DFT results

Calculations on Y<sub>5</sub>InSn<sub>2</sub> [I4/mcm, No. 140] with r2SCAN yield an elastic stiffness constant C<sub>11</sub> of 117 GPa, an elastic stiffness constant C<sub>12</sub> of 16.3 GPa, an elastic stiffness constant C<sub>13</sub> of 43.5 GPa, an elastic stiffness constant C<sub>33</sub> of 77.0 GPa, an elastic stiffness constant C<sub>44</sub> of 48.8 GPa and an elastic stiffness constant C<sub>66</sub> of 36.3 GPa.